Calculations on WRu in Cmmm with PBEsol yield an electron-phonon interaction constant lambda of 0.360 and an electronic mean free path ℓ at 300 K of 11.53 nm.
Calculations on HfNbNi in Ima2, orthorhombic (in the unit cell of TaNbNi) with PBEsol yield an electron-phonon interaction constant lambda of 0.570 and an electronic mean free path ℓ at 300 K of 2.638 nm.